## BuPO3H2 adsorbed on bare W(110), coverage 0.67 per nm², intact
r2SCAN+rVV10 results
remark: at best metastable, as a reacted form is lower in r2SCAN+rVV10
length of the shortest adsorbate-to-surface O-W bond: 2.24 angstrom
largest-magnitude change in P-O bond length on adsorption (signed): 0.069 angstrom
largest-magnitude change in O-H bond length on adsorption (signed): 0.044 angstrom
largest-magnitude change in P-C bond length on adsorption (signed): -0.014 angstrom